DFT results

formula  symmetry  system  theory  result
tetragonal ZrCd  No. 129  neutral Cd on the Zr site (Cd_{Zr}), supercell size: 36 atoms  HSE06  density of states within about 0.4 eV of the Fermi energy 0.553 states/eV per atom
orthorhombic Mg14ZrAl  No. 38  Au substitutional on Mg (Au_{Mg}) (site 5 of 7), sublattice concentration 1/28  r2SCAN  substitution energy E_sub -1.21 eV